DFT results

At the r2SCAN+rVV10 level, a gain peak (mostly the umbrella of CH3 bonded to Si) in the infrared difference spectrum (after less before, reacting groups only, field normal to the surface, 20 cm-1 line width) of the step O-H* + SiMe3Cl → O-SiMe3* + HCl on amorphous SiO$_{2}$ with 4.1 OH/nm² (in-plane cell area of 1.5 nm²) (remark: such values missed their lab check in r2SCAN+rVV10; one small patch, and a learned potential made the glass; the product may have lower forms) shows a harmonic vibrational wavenumber ν̃ of 1279 cm-1.